We ran r²SCAN+rVV10 on monoclinic Mn2CrSe6 in C2/m, No. 12 (absolute temperature 300 K) and found that its median free path (heat carriers) is 56 nm, its median speed (heat carriers) is 2.2 km/s and its median lifetime (heat carriers) is 21 ps. When Ca3Cr3N5 in P-1 (at 300 K) is calculated with r2SCAN, the median free path (heat carriers) is 34 nm, the median speed (heat carriers) is 3.5 km/s and the median lifetime (heat carriers) is 7.9 ps. We ran r²SCAN+U on triclinic ZnV3O7 in P-1, No. 2 (absolute temperature 300 K) and found that its median free path (heat carriers) is 15 nm, its median speed (heat carriers) is 2.9 km/s and its median lifetime (heat carriers) is 3.7 ps. When monoclinic Ba2As2O5 in P21/c, No. 14 (absolute temperature 300 K) is calculated with r2SCAN, the median free path (heat carriers) is 9.4 nm, the median speed (heat carriers) is 1.9 km/s and the median lifetime (heat carriers) is 4.4 ps. We ran r2SCAN on gamma-Nb4N3 (absolute temperature 300 K) and found that its median free path (heat carriers) is 36 nm, its median speed (heat carriers) is 2.4 km/s and its median lifetime (heat carriers) is 16 ps. We ran r2SCAN on EuPS3 in P21/c (at 300 K) and found that its median free path (heat carriers) is 55 nm, its median speed (heat carriers) is 2.1 km/s and its median lifetime (heat carriers) is 23 ps. When LiMn4O8 in P212121 (at 300 K) is calculated with r²SCAN+U, the median free path (heat carriers) is 110 nm, the median speed (heat carriers) is 4.0 km/s and the median lifetime (heat carriers) is 27 ps. We ran r²SCAN+rVV10 on Ba4GeP4 in P-43n (at 300 K) and found that its median free path (heat carriers) is 110 nm, its median speed (heat carriers) is 2.1 km/s and its median lifetime (heat carriers) is 48 ps.